| Compound | Space group | Case | Method | Result | experiment |
|---|---|---|---|---|---|
| Si4C3Ge | Pmn21 | As substituting for C (site 1 of 3), 1 in 12 | PET-OMAD-S (machine-learned potential) | substitution energy E_sub 2.34 eV | - |
| BaSnO3 (barium tin oxide) | C2/c | (001) surface, d_slab = 11.0 Å | HSE06 | calculated VBM–CBM gap 3.38 eV | bulk BaSnO3 (perovskite, Pm-3m): band gap = 3.1 eV |
| InAuNiSn | C2/m | - | PBEsol | frequency of the lowest Γ-point optical mode (negative values denote imaginary frequencies) 57.82 cm^-1 | - |
| La2PdAu3Ge4 (lanthanum palladium gold germanide) | P4mm | substitutional In impurity at the Au site (In_Au) (5-fold site), on 1 of 12 sublattice sites | r2SCAN | unit-cell parameter a 4.495 Å; c 10.31 Å; ⟨d⟩ from the doped site to its 5 NNs 2.713 Å; volume change per atom 1.019 % | - |
| Nb-Ir-Ga-Bi compound Nb2Ir2GaBi | Fdd2 | substitutional Fe impurity at the Ir site (Fe_Ir), on 1 of 8 sublattice sites | HISS | calculated largest energy gap near the Fermi level 0.244 eV; calculated highest occupied to lowest unoccupied eigenvalue gap 0.244 eV; net spin magnetisation per cell 1 Bohr magnetons; maximum site-projected spin moment 2.410 Bohr magnetons | - |
| Zr-Pd-Ni-Al compound Zr2PdNi3Al2 | P3m1 | substitutional Ga impurity at the Al site (Ga_Al) (next to 3 Ni and 3 Pd), on 1 of 8 sublattice sites | r2SCAN | unit-cell parameter a 4.122 Å; c 8.231 Å; ⟨d⟩ from the doped site to its 6 NNs 2.500 Å; volume change per atom -0.045 % | - |
| MgZr2N3 (magnesium zirconium nitride) | Pnma | substitutional Co impurity at the Mg site (Co_Mg), on 1 of 8 sublattice sites | r2SCAN+rVV10 | electronic DOS in a window of about ±0.4 eV centered on the Fermi energy 0.170 states/eV per atom; spin polarization P close to the Fermi level -4.97 %; net spin magnetisation per cell 2.337 Bohr magnetons; maximum site-projected spin moment 2.091 Bohr magnetons | - |
| MgAl2TiO6 (magnesium aluminum titanium oxide) | R3 | substitutional H impurity at the O site (H_O) (site 1 of 2), on 1 of 24 sublattice sites | r2SCAN+D3(BJ) | calculated largest energy gap near the Fermi level 3.503 eV; calculated highest occupied to lowest unoccupied eigenvalue gap 0.343 eV | - |